DFT results

Formula & Symmetry & Case & Theory & Si–S nearest-neighbour bond length for charge +2 [Å] & Si–S nearest-neighbour bond length for charge +1 [Å] & Si–S nearest-neighbour bond length for charge 0 [Å] & Si–S nearest-neighbour bond length for charge -1 [Å] & Si–S nearest-neighbour bond length for charge -2 [Å] \\
\hline
Zn4SeS3 & P-43m, cubic & Si at an interstitial site (Si(i)), an ordered alloy & DFT-r2SCAN & 2.27 & 2.01 & 2.05 & 2.13 & 2.17 \\